Hf8Ni4As3P [Cm], +1.5% biaxial strain in the (001) plane; MGGAC; average DOS within approximately ±0.4 eV of the Fermi level 0.616 states/eV per atom
Mg2Cu3Si-type Mn2Co3Ge, biaxially strained by -1% in the (11-20) plane; GGA-PBEsol; average DOS within approximately ±0.4 eV of the Fermi level 1.179 states/eV per atom; spin polarisation of the electronic states near the Fermi level -31.50 %; maximum local spin moment 3.295 μ_B; ΔE vs. the undeformed cell 1.508 meV/atom; ⟨σ∥⟩ (tension positive) -2.581 GPa
Sn3S2Se2Te2 [P-3m1], 17% unlike-species pairs, P3m1 ordering; rev-vdW-DF2; average DOS within approximately ±0.4 eV of the Fermi level 0.357 states/eV per atom; relative energy vs. the P3m1 ordering with 33% heteroatomic pairs 0.027 meV/atom
Sn8GePb7 [P-4], 0.5 GPa; AM05; average DOS within approximately ±0.4 eV of the Fermi level 0.184 states/eV per atom